First-principles data

Mg2PbGePAs3 (P1, triclinic) by r²SCAN → calculated lowest direct bandgap 0.817 eV
Ba2CuO2F2 (I4/mmm, tetragonal), +1.8% shear, axes [110] and [001] by HSE06 → DOS near EF (about ±0.2 eV) 0.085 states/eV per atom, energy difference ΔE with respect to the unstrained lattice 0.420 meV/atom, τ_shear 0.466 GPa
Na2HgS2 (I4/mmm) by BEEF-vdW → formation energy -0.8 eV per atom
GaTaO4 (Cmmm) by r²SCAN → effective mass of electrons 0.66 m_0